DFT results

| Crystal | Symmetry | Method | Remark | Result |
|---|---|---|---|---|
| SrBiO2(NO3) | Cm | r2SCAN meta-GGA | signs depend on the cell's orientation | Pockels coefficient (r53) 0.37 pm/V; Pockels coefficient (r51) -0.36 pm/V; Pockels coefficient (r31) 0.24 pm/V; Pockels coefficient (r11) -0.04 pm/V |
| LaY7O12 | I212121 | r2SCAN meta-GGA | signs depend on the cell's orientation | Pockels coefficient (r52) -0.31 pm/V; Pockels coefficient (r63) -0.23 pm/V; Pockels coefficient (r41) -0.17 pm/V |